First-principles data

DFT-PBEsol predicts that ZrTi3N4H4 in I4mm has a 589 nm reflectivity of 40.98 %, an index of refraction n for 589 nm light of 4.262, an Im(ñ) at 589 nm of 1.095, an index of refraction n for 193 nm light of 2.154 and an Im(ñ) at 193 nm of 1.964.